{"formula": "asymmetric 45.0° grain boundary (4 -4 1)/(-1 -14 10) (Σ99) in fluorite CoSi2", "xc": "r2SCAN meta-GGA", "remark": "not checked against measurements", "GBE [J m-2]": 1.41}